Simulation summary

Y2SbTe [P4/mmm, #123], cell parameters taken from In2SbTe
functional: HSE06
density of states within about 0.2 eV of the Fermi level: 0.306 states/eV per atom
mean Fermi velocity: 8.478 10⁵ m/s

IrHf [P4/mmm, #123]
functional: MS2
density of states within about 0.2 eV of the Fermi level: 0.720 states/eV per atom
mean Fermi velocity: 5.325 10⁵ m/s

CaAgGa2Si [Imm2]
functional: mBEEF
density of states within about 0.2 eV of the Fermi level: 0.202 states/eV per atom

SnScMg2 [P4/mmm, #123], +2.4% equibiaxial strain in (001), other strain components zero
functional: r²SCAN+SOC
density of states within about 0.2 eV of the Fermi level: 0.367 states/eV per atom
mean Fermi velocity: 6.545 10⁵ m/s
energy relative to the unstrained cell: 11.85 meV/atom
mean in-plane stress, positive in tension: 3.458 GPa